Simulation summary

crystal  symmetry  system  theory  remark  result
an N vacancy near the interface of amorphous Al2O3 on amorphous Si3N4  -  0.3 Å into the amorphous Si3N4 from interface 1, total charge +2, reaction: H in the N vacancy → the vacancy + H on a nearby anion  r²SCAN  one path at one site in one model; not checked against measurements  ΔE‡ (forward) 1.21 eV; back-reaction barrier, E_b,rev 2.74 eV; total-energy change from initial to final state -1.53 eV
bare (110) face of tungsten  -  tetrakis(tert-butoxo)hafnium adsorbed on a full inhibitor layer of acetylacetone (enol) (bound by Hacac → C5H7O2* + ½ H2; 2.7 per nm²), less one molecule per cell,, supercell area 1.48 nm², p_gas = 10 Pa  transition-state theory on rev-vdW-DF2//r2SCAN+rVV10  not checked against measurements; its electronic state is in doubt; with estimated vibrations  lg θ_eq for molecular adsorption at 250 °C, with no reactions considered -9.5
AlN(0001) surface terminated by NH2 on three quarters of the top Al and by NH3 on the remaining quarter  -  reaction BuPO3H2 → PC4H10O3* + H* (BuPO3H2 = butylphosphonic acid), supercell area 1.00 nm², p_gas = 10 Pa  transition-state theory on optB88-vdW//r2SCAN+rVV10  r2SCAN+rVV10 missed its lab check on sticking probabilities; no saddle was found; the polar slab has an unscreened field; the product can fall back, so it assumes a further step that takes 1 s  log10 of the net turnover frequency in s⁻¹ at 150 °C, neglecting competing reactions 2.6; log10 of the net turnover frequency in s⁻¹ at 250 °C, neglecting competing reactions -0.9; log10 of the net turnover frequency in s⁻¹ at 350 °C, neglecting competing reactions -3.3; log10 of the net turnover frequency in s⁻¹ at 450 °C, neglecting competing reactions -5.0
ZrMoSi  Pnma  r2SCAN structure, axes b < a < c  LAK + Boltzmann transport with a constant mean free path  the same calculation in r2SCAN missed its lab check; a component's sign depends on the scattering that is assumed  weak-field ordinary Hall coefficient at 295 K with the magnetic field along the a axis 1.98 ×10⁻¹⁰ m³/C; ordinary Hall coefficient R_0 at 295 K in a weak field parallel to b (negative for electron-like carriers) -3.56 ×10⁻¹⁰ m³/C; ordinary Hall resistivity per unit field ρ_H/B at 295 K for weak B along c (negative for electron-like conduction) 1.93 ×10⁻¹⁰ m³/C; orientation-averaged normal Hall coefficient at 295 K (low field, negative for n-type conduction) 0.119 ×10⁻¹⁰ m³/C